Simulation summary

r²SCAN+rVV10 predicts that the (10-12) face of Sc5Bi3 (P63/mcm, hexagonal) has a work function of 3.72 eV.
DFT (r2SCAN) gives the (10-14) surface of FeTa2N3 (P63/mmc) a work function of 4.11 eV.